{"compound": "ordered CsIn0.5Al0.5Se2", "space_group": "C2, monoclinic", "method": "r²SCAN+rVV10", "electron density of states mass [m_e]": 0.35, "effective density of conduction states at 300 K [per cm³]": 5.3e+18, "distance to the next conduction band [eV]": 1.09, "hole mass [m_e]": 2.2, "hole density of states mass [m_e]": 3.2, "effective density of valence states at 300 K [per cm³]": 1.4e+20}
{"compound": "Sr3PN", "space_group": "Pm-3m", "method": "r²SCAN+rVV10", "electron density of states mass [m_e]": 0.60, "effective density of conduction states at 300 K [per cm³]": 1.2e+19, "distance to the next conduction band [eV]": 0.00, "hole mass [m_e]": 0.54, "hole density of states mass [m_e]": 1.0, "effective density of valence states at 300 K [per cm³]": 2.6e+19}
{"compound": "Ni(H2PO2)2·6H2O", "space_group": "C2/c, monoclinic", "method": "r²SCAN+rVV10", "electron density of states mass [m_e]": 1.9, "effective density of conduction states at 300 K [per cm³]": 6.4e+19, "distance to the next conduction band of its spin [eV]": 0.00, "distance to the conduction bottom of the other spin [eV]": 1.30, "hole density of states mass [m_e]": 24, "effective density of valence states at 300 K [per cm³]": 2.9e+21}
{"compound": "KLi6IrO6", "space_group": "R-3m", "method": "r²SCAN", "electron density of states mass [m_e]": 16, "effective density of conduction states at 300 K [per cm³]": 1.7e+21, "distance to the next conduction band of its spin [eV]": 0.00, "hole mass [m_e]": 11, "hole density of states mass [m_e]": 10, "effective density of valence states at 300 K [per cm³]": 8.1e+20}
{"compound": "C17H11Cl2N3Zn", "space_group": "P-1, triclinic", "method": "r²SCAN+rVV10", "electron density of states mass [m_e]": 6.4, "effective density of conduction states at 300 K [per cm³]": 4e+20, "distance to the next conduction band [eV]": 0.25, "hole mass [m_e]": 9.3, "hole density of states mass [m_e]": 6.4, "effective density of valence states at 300 K [per cm³]": 4e+20}
{"compound": "O3SnSr", "space_group": "P4/mbm, tetragonal", "method": "r²SCAN", "electron density of states mass [m_e]": 0.29, "effective density of conduction states at 300 K [per cm³]": 3.9e+18, "distance to the next conduction band [eV]": 3.49, "hole mass [m_e]": 1.7, "hole density of states mass [m_e]": 3.2, "effective density of valence states at 300 K [per cm³]": 1.4e+20}
{"compound": "Cs3Ca(AsO4)2", "space_group": "C2/m", "method": "r²SCAN", "electron density of states mass [m_e]": 3.3, "effective density of conduction states at 300 K [per cm³]": 1.5e+20, "distance to the next conduction band of its spin [eV]": 4.36, "distance to the conduction bottom of the other spin [eV]": 4.20, "hole mass [m_e]": 4.4, "hole density of states mass [m_e]": 5.1}
{"compound": "Nb3SIBr6", "space_group": "P3m1", "method": "r²SCAN+rVV10", "electron density of states mass [m_e]": 7.4, "effective density of conduction states at 300 K [per cm³]": 5.1e+20, "distance to the next conduction band [eV]": 0.67, "hole mass [m_e]": 6.8, "hole density of states mass [m_e]": 13, "effective density of valence states at 300 K [per cm³]": 1.2e+21}
{"compound": "O12Sc2Se3", "space_group": "P21/c, monoclinic", "method": "r²SCAN", "electron density of states mass [m_e]": 1.5, "effective density of conduction states at 300 K [per cm³]": 4.8e+19, "distance to the next conduction band [eV]": 0.09, "hole mass [m_e]": 12, "hole density of states mass [m_e]": 8.4, "effective density of valence states at 300 K [per cm³]": 6.1e+20}
{"compound": "NdS3Y", "space_group": "Pnma, orthorhombic", "method": "r²SCAN", "electron density of states mass [m_e]": 0.40, "effective density of conduction states at 300 K [per cm³]": 6.4e+18, "distance to the next conduction band [eV]": 0.58, "hole mass [m_e]": 0.98, "hole density of states mass [m_e]": 1.9, "effective density of valence states at 300 K [per cm³]": 6.5e+19}
{"compound": "K2(PF6)F2", "space_group": "C2/m", "method": "r²SCAN", "electron density of states mass [m_e]": 22, "effective density of conduction states at 300 K [per cm³]": 2.6e+21, "distance to the next conduction band of its spin [eV]": 4.95, "distance to the conduction bottom of the other spin [eV]": 4.96, "hole density of states mass [m_e]": 26, "effective density of valence states at 300 K [per cm³]": 3.4e+21}
{"compound": "GaLa5Se8", "space_group": "I-4, tetragonal", "method": "r²SCAN+rVV10", "electron density of states mass [m_e]": 0.75, "effective density of conduction states at 300 K [per cm³]": 1.6e+19, "distance to the next conduction band [eV]": 0.20, "hole mass [m_e]": 0.80, "hole density of states mass [m_e]": 1.5, "effective density of valence states at 300 K [per cm³]": 4.4e+19}
{"compound": "Ag2O3Se", "space_group": "P21/c, monoclinic", "method": "r²SCAN", "electron density of states mass [m_e]": 0.96, "effective density of conduction states at 300 K [per cm³]": 2.3e+19, "distance to the next conduction band [eV]": 0.58, "hole mass [m_e]": 3.8, "hole density of states mass [m_e]": 8.8, "effective density of valence states at 300 K [per cm³]": 6.6e+20}
{"compound": "Br12Cs4Ge3Mn", "space_group": "Im-3m, cubic", "method": "r²SCAN+U+rVV10", "electron density of states mass [m_e]": 1.2, "effective density of conduction states at 300 K [per cm³]": 3.2e+19, "distance to the next conduction band of its spin [eV]": 0.00, "hole mass [m_e]": 0.22, "hole density of states mass [m_e]": 0.21, "effective density of valence states at 300 K [per cm³]": 2.4e+18}
{"compound": "BaMgO7Te2", "space_group": "Ama2, orthorhombic", "method": "r²SCAN", "electron density of states mass [m_e]": 2.4, "effective density of conduction states at 300 K [per cm³]": 9.6e+19, "distance to the next conduction band [eV]": 0.72, "hole mass [m_e]": 2.3, "hole density of states mass [m_e]": 4.3, "effective density of valence states at 300 K [per cm³]": 2.2e+20}
{"compound": "Sc2Se2S", "space_group": "C2/m", "method": "r²SCAN", "electron density of states mass [m_e]": 1.1, "effective density of conduction states at 300 K [per cm³]": 3e+19, "distance to the next conduction band [eV]": 0.39, "hole mass [m_e]": 0.59, "hole density of states mass [m_e]": 0.73, "effective density of valence states at 300 K [per cm³]": 1.6e+19}
{"compound": "Ca2H2O3", "space_group": "P-3m1, trigonal", "method": "r²SCAN+rVV10", "electron density of states mass [m_e]": 0.54, "effective density of conduction states at 300 K [per cm³]": 9.9e+18, "distance to the next conduction band [eV]": 2.40, "hole mass [m_e]": 3.0, "hole density of states mass [m_e]": 5.5, "effective density of valence states at 300 K [per cm³]": 3.3e+20}
{"compound": "RbLaCu2F8", "space_group": "I422", "method": "r²SCAN", "electron density of states mass [m_e]": 24, "effective density of conduction states at 300 K [per cm³]": 3e+21, "distance to the next conduction band of its spin [eV]": 0.00, "hole density of states mass [m_e]": 33, "effective density of valence states at 300 K [per cm³]": 4.7e+21, "distance to the next valence band of its spin [eV]": 0.00}
{"compound": "AgF8Zn3", "space_group": "Cm, monoclinic", "method": "r²SCAN", "electron density of states mass [m_e]": 4.8, "effective density of conduction states at 300 K [per cm³]": 2.7e+20, "distance to the next conduction band of its spin [eV]": 3.49, "distance to the conduction bottom of the other spin [eV]": 3.40, "hole mass [m_e]": 3.1, "hole density of states mass [m_e]": 4.9}
{"compound": "CeK4O12Pu3", "space_group": "P-1, triclinic", "method": "r²SCAN", "electron density of states mass [m_e]": 11, "effective density of conduction states at 300 K [per cm³]": 9.3e+20, "distance to the next conduction band of its spin [eV]": 0.04, "distance to the conduction bottom of the other spin [eV]": 0.33, "hole mass [m_e]": 4.7, "hole density of states mass [m_e]": 2.7}
{"compound": "H7MnNa3", "space_group": "Fmm2, orthorhombic", "method": "r²SCAN", "electron density of states mass [m_e]": 3.2, "effective density of conduction states at 300 K [per cm³]": 1.4e+20, "distance to the next conduction band of its spin [eV]": 1.17, "hole mass [m_e]": 30, "hole density of states mass [m_e]": 15, "effective density of valence states at 300 K [per cm³]": 1.4e+21}
{"compound": "CsF4Mo", "space_group": "P21/c, monoclinic", "method": "r²SCAN+U", "electron density of states mass [m_e]": 2.5, "effective density of conduction states at 300 K [per cm³]": 9.8e+19, "distance to the next conduction band of its spin [eV]": 0.60, "hole mass [m_e]": 43, "hole density of states mass [m_e]": 30, "effective density of valence states at 300 K [per cm³]": 4.1e+21}
{"compound": "Rb3AsF6", "space_group": "R3", "method": "r²SCAN", "electron density of states mass [m_e]": 5.7, "effective density of conduction states at 300 K [per cm³]": 3.5e+20, "distance to the next conduction band [eV]": 0.54, "hole mass [m_e]": 16, "hole density of states mass [m_e]": 20, "effective density of valence states at 300 K [per cm³]": 2.3e+21}
{"compound": "C9H7AgN2", "space_group": "P21", "method": "r²SCAN+rVV10", "electron density of states mass [m_e]": 2.3, "effective density of conduction states at 300 K [per cm³]": 8.5e+19, "distance to the next conduction band [eV]": 0.09, "hole mass [m_e]": 13, "hole density of states mass [m_e]": 8.9, "effective density of valence states at 300 K [per cm³]": 6.7e+20}
{"compound": "LiNa5O2Se", "space_group": "P4/mmm, tetragonal", "method": "r²SCAN", "electron density of states mass [m_e]": 0.40, "effective density of conduction states at 300 K [per cm³]": 6.3e+18, "distance to the next conduction band [eV]": 2.85, "hole mass [m_e]": 2.3, "hole density of states mass [m_e]": 4.5, "effective density of valence states at 300 K [per cm³]": 2.4e+20}
{"compound": "CaCr2HfO6", "space_group": "R3", "method": "r²SCAN+U", "electron density of states mass [m_e]": 9.0, "effective density of conduction states at 300 K [per cm³]": 6.8e+20, "distance to the next conduction band of its spin [eV]": 0.00, "hole mass [m_e]": 16, "hole density of states mass [m_e]": 20, "effective density of valence states at 300 K [per cm³]": 2.2e+21}
{"compound": "NaBaP3O9", "space_group": "P212121", "method": "r²SCAN", "electron density of states mass [m_e]": 0.52, "effective density of conduction states at 300 K [per cm³]": 9.3e+18, "distance to the next conduction band [eV]": 0.81, "hole density of states mass [m_e]": 30, "effective density of valence states at 300 K [per cm³]": 4.1e+21, "distance to the next valence band [eV]": 0.00}
{"compound": "B8Ba4Br3Ga2NaO18", "space_group": "P42nm, tetragonal", "method": "r²SCAN", "electron density of states mass [m_e]": 0.53, "effective density of conduction states at 300 K [per cm³]": 9.7e+18, "distance to the next conduction band [eV]": 0.44, "hole mass [m_e]": 0.97, "hole density of states mass [m_e]": 5.4, "effective density of valence states at 300 K [per cm³]": 3.1e+20}
{"compound": "Ag2Cl6LaLi", "space_group": "R3, rhombohedral", "method": "r²SCAN+rVV10", "electron density of states mass [m_e]": 0.54, "effective density of conduction states at 300 K [per cm³]": 9.9e+18, "distance to the next conduction band [eV]": 0.21, "hole mass [m_e]": 2.5, "hole density of states mass [m_e]": 11, "effective density of valence states at 300 K [per cm³]": 8.8e+20}
{"compound": "O2RbY", "space_group": "R-3m, rhombohedral", "method": "r²SCAN", "electron density of states mass [m_e]": 1.3, "effective density of conduction states at 300 K [per cm³]": 3.9e+19, "distance to the next conduction band [eV]": 2.44, "hole mass [m_e]": 2.2, "hole density of states mass [m_e]": 9.6, "effective density of valence states at 300 K [per cm³]": 7.4e+20}
{"compound": "As2SiSr", "space_group": "I-42d, tetragonal", "method": "r²SCAN+rVV10", "electron density of states mass [m_e]": 1.0, "effective density of conduction states at 300 K [per cm³]": 2.7e+19, "distance to the next conduction band [eV]": 0.51, "hole mass [m_e]": 0.33, "hole density of states mass [m_e]": 0.35, "effective density of valence states at 300 K [per cm³]": 5.3e+18}
{"compound": "AsCoV", "space_group": "Pnma, orthorhombic", "method": "r²SCAN", "electron density of states mass [m_e]": 6.1, "effective density of conduction states at 300 K [per cm³]": 3.8e+20, "distance to the next conduction band of its spin [eV]": 0.01, "hole mass [m_e]": 2.2, "hole density of states mass [m_e]": 4.1, "effective density of valence states at 300 K [per cm³]": 2e+20}